First-principles data

compound; symmetry; case; functional; remark; result
CrAl4; -; (101) film, about 12 Å thick ({215} on the underlying tetragonal axes); GGA-PBEsol; -; "a-axis length 4.866 Å; b 4.866 Å; average nearest-neighbor distance ⟨d_NN⟩ 2.604 Å; out-of-plane distance between the outermost atoms 11.55 Å"
Mg2Au9Ag; P4/mmm; -; HSE; -; electronic DOS in a window of about ±0.4 eV centered on the Fermi energy 0.241 states/eV per atom
Zr4SeS; #12; -; r²SCAN; -; E_mix (ref. Zr2S and Zr2Se, both P63/mmc) 10.39 meV/atom
HfTeHI; #160; -; HSE06+D3; -; "a-axis length 3.715 Å; unit-cell edge length c 22.49 Å; D_calc 8.041 g/cm³; average nearest-neighbor distance ⟨d_NN⟩ 2.519 Å; average distance d_avg from Te to the 6 nearest atoms 2.884 Å"
ScAu5; #189; -; PET-OMAD-S (machine-learned potential); -; volume 17.3 Å3/atom
HfTiSe2Te2; Cm; -; r2SCAN+D3(BJ); -; formation enthalpy -1.15 eV/atom
WPt6In; #123; -; OFR2; -; electronic DOS in a window of about ±0.4 eV centered on the Fermi energy 0.647 states/eV per atom
Ca2MnI6; -; tellurium-for-iodine substitution (TeI) in a sheet, site fraction 1/24; r²SCAN; -; ionization energy 6.15 eV
CaTl2O4; #63; -; HSE; -; "calculated widest band gap in the vicinity of the Fermi level 1.033 eV; calculated HOMO-LUMO gap 1.033 eV"
Hf3S5Te; R3; -; CAM-B3LYP; -; calculated bandgap 4.07 eV
Hf3Au2Al; #227; silver-for-gold substitution (AgAu), site fraction 1/8; mBEEF; doubtful: it includes the strain energy of another functional's geometry; energy of substitution 1.19 eV
NbMn2 Laves phase; -; -; HSE; -; electronic DOS in a window of about ±0.4 eV centered on the Fermi energy 0.853 states/eV per atom